DFT results

| compound | system | method | remark | per-antisite average segregation energy relative to a bulk NiAl substitutional site (negative values favour segregation) [eV] |
|---|---|---|---|---|
| Ni substituting for Al at the asymmetric 52.2° grain boundary (3 -4 0)/(2 -11 10) (Σ75) in CsCl-type NiAl | lowest arrangement found, 3.25 antisite atoms per nm² | PBEsol | not checked against measurements; may depend on the cell's size | -0.68 |